Within DFT-r2SCAN, Ti<sub>12</sub>Pt<sub>2</sub>Au<sub>4</sub>C<sub>9</sub> (No. 12) is found to have a magnetic moment of 0.00 μB per atom.
Within DFT-r2SCAN, FePd<sub>5</sub> (No. 65) is found to have a magnetic moment of 0.88 μB per atom.
ThCdAs<sub>2</sub> (No. 156) was studied in r2SCAN+rVV10, where its magnetic moment equals 0.00 μB per atom.
Within DFT-r2SCAN, Eu6TeO12 (R-3) is found to have a magnetic moment of 1.89 μB per atom.
Within DFT-r2SCAN, Cr<sub>2</sub>Zr<sub>2</sub>GeO<sub>12</sub> (No. 60) is found to have a magnetic moment of 0.00 μB per atom.
CaAl<sub>2</sub>C<sub>2</sub> (No. 164) was studied in r2SCAN+rVV10, where its magnetic moment equals 0.00 μB per atom.
Ni<sub>7</sub>Pd<sub>2</sub> (No. 71) was studied in DFT-r2SCAN, where its magnetic moment equals 0.69 μB per atom.
Within DFT-r2SCAN, Ba<sub>2</sub>TaP<sub>3</sub> (No. 62) is found to have a magnetic moment of 0.00 μB per atom.
Within DFT-r2SCAN, GdIn3Ga8ClF35 (P1) (remark: the magnetic order is undecided) is found to have a magnetic moment of 0.15 μB per atom.
Within DFT-r2SCAN, CoZr<sub>2</sub>N<sub>2</sub>Se<sub>2</sub> (No. 166) (remark: the magnetic order is undecided) is found to have a magnetic moment of 0.00 μB per atom.
TlAgMgCdSe<sub>4</sub> (No. 156) was studied in DFT-r2SCAN, where its magnetic moment equals 0.00 μB per atom.
W<sub>7</sub>OsC<sub>8</sub> (No. 187) was studied in DFT-r2SCAN, where its magnetic moment equals 0.00 μB per atom.
NaSrGeSe (No. 111) was studied in r2SCAN+rVV10, where its magnetic moment equals 0.00 μB per atom.
Within DFT-HSE06, CuHgSiPS<sub>2</sub> (No. 20) is found to have a magnetic moment of 0.00 μB per atom.
Zr2SbN2 (P-3m1) was studied in DFT-PBEsol, where its magnetic moment equals 0.00 μB per atom.
Within DFT-HSE06, Li<sub>2</sub>SrSiO<sub>4</sub> (lithium strontium orthosilicate) (No. 40) is found to have a magnetic moment of 0.00 μB per atom.
Within DFT-r2SCAN, Sc3CoPt2 (Cmmm) is found to have a magnetic moment of 0.18 μB per atom.
Li<sub>4</sub>CdZnIn<sub>4</sub>Se<sub>4</sub>S<sub>6</sub> (No. 5) was studied in r2SCAN+rVV10, where its magnetic moment equals 0.00 μB per atom.
CrPt4Ga2 (Ibam) was studied in DFT-r2SCAN, where its magnetic moment equals 0.00 μB per atom.
Within DFT-r2SCAN, Ba<sub>3</sub>SrZr<sub>4</sub>O<sub>11</sub>Te (No. 129) is found to have a magnetic moment of 0.00 μB per atom.
ScMgGeAs (No. 63) was studied in DFT-r2SCAN, where its magnetic moment equals 0.00 μB per atom.
Within DFT-r2SCAN, CrPSe<sub>3</sub> (No. 12) is found to have a magnetic moment of 0.00 μB per atom.
Within DFT-r2SCAN, AgSi<sub>2</sub>P<sub>3</sub> (No. 9) is found to have a magnetic moment of 0.00 μB per atom.
Within DFT-r2SCAN, Ba<sub>12</sub>TiO<sub>8</sub>(O<sub>2</sub>)<sub>6</sub> (No. 81) is found to have a magnetic moment of 0.00 μB per atom.